[PBEsol+D3(BJ)] As3Be4Na in R-3m, No. 166, neutral vacancy on the As sublattice (V_As) (8-fold site), 32-atom cell: calculated largest energy gap near the Fermi level = 0.273 eV, calculated energy gap between occupied and unoccupied states = 0.000 eV